First-principles data

r²SCAN predicts that Sc3PSe2 (Immm) has a R(450 nm) of 25 %, a R(550 nm) of 19 %, a R(633 nm) of 19 % and a R(650 nm) of 20 %.

r²SCAN predicts that La2NiPtN (P4/mmm) has an unscreened free-electron (Drude) plasma energy of 4.24 eV, a minimum unscreened plasma energy over polarizations of 3.99 eV, a lowest plasmon frequency of 7.87 eV, a solar absorptivity of the opaque material of 49 %, a daylight transmittance of a 10 nm film of 32 % and a spectral extent of optical hyperbolicity of 0.00 eV.

r²SCAN predicts that Ti3Nb2Rh2 (I4/mmm) has a colour parameter L* of 80, a redness (a*) of 6, a CIELAB b* of 6 and a CIELAB chroma of 9.

r²SCAN gives Ba6Rh5O15 (R32) an avg. Bader charge (Ba) of 1.61 e, an avg. Bader charge (Rh) of 1.38 e and an avg. Bader charge (O) of -1.10 e.

r²SCAN predicts that Rb2Pu3O8(SeO3)2 (P-1) has a Pu-projected spin moment magnitude from a calculation with spin-orbit coupling of 1.54 μ_B and a net spin magnetisation including spin-orbit coupling of 5.61 μB per formula unit.

r²SCAN predicts that BaAgInGe2 (I-4m2) has a Re(ε) at 633 nm of 5.0 and a dielectric loss factor ε″ at 633 nm wavelength of 17.

r²SCAN predicts that Sc3Ni2Si3 (Cmcm) has an elastic constant C11 of 252 GPa, an elastic constant C12 of 83.8 GPa, an elastic constant C13 of 69.2 GPa, an elastic constant C22 of 218 GPa, an elastic constant C23 of 81.8 GPa and an elastic constant C33 of 230 GPa.

r2SCAN+U+rVV10 predicts that K2TlTiCl6 (P-1) has a minimum titanium–chlorine bond distance d_min of 2.39 angstrom, a minimum thallium–chlorine bond distance d_min of 3.07 angstrom and a minimum potassium–chlorine bond distance d_min of 3.10 angstrom.

r²SCAN gives Sr3Pd4Al2 (C2/m) an elastic constant C11 of 81.0 GPa, an elastic constant C12 of 41.5 GPa, an elastic constant C13 of 40.2 GPa, an elastic constant C22 of 114 GPa, an elastic constant C23 of 47.5 GPa and an elastic constant C33 of 91.9 GPa.

r²SCAN predicts that MgPt5Te (P4/mmm) has an elastic constant C11 of 253 GPa, an elastic constant C12 of 142 GPa, an elastic constant C13 of 152 GPa, an elastic constant C33 of 240 GPa, an elastic constant C44 of 69.6 GPa and an elastic constant C66 of 95.0 GPa.

r²SCAN predicts that Y2NiRh3 (R-3m) has a R(450 nm) of 58 %, a R(550 nm) of 57 %, a R(633 nm) of 60 % and a R(650 nm) of 61 %.

r²SCAN gives MgAu2Al (P4/mmm) a Re(ε) at 633 nm of -34 and a dielectric loss factor ε″ at 633 nm wavelength of 22.

r²SCAN predicts that Y2Au2Pb (P42/mnm) has a maximum ρλ over the transport axes of 42.4 ×10⁻¹⁶ Ω m².

r2SCAN+rVV10 gives CeBr3F (Pmma) a hole DOS mass mdh of 3.6 m₀, an effective density of states in the valence band at 300 K of 1.7e+20 per cm³ and an energy separation between the two highest valence bands of 0.18 eV.

r²SCAN predicts that PdIn5 (Pmma) has a R(450 nm) of 80 %, a R(550 nm) of 80 %, a R(633 nm) of 80 % and a R(650 nm) of 80 %.

r2SCAN+rVV10 shifted to the HSE06 gap predicts that Tl2YInCl6 (R3) has an E_onset (direct absorption, α = 1/μm) of 3.62 eV, a theoretical E_onset − Eg of 0.10 eV, an E_onset (direct absorption, α = 10/μm) of 3.91 eV, a direct optical absorption coefficient α at λ = 589 nm of 0.00 per μm and a theoretical maximum power conversion efficiency of a 0.5 μm thick solar cell from direct absorption of 0.8 %.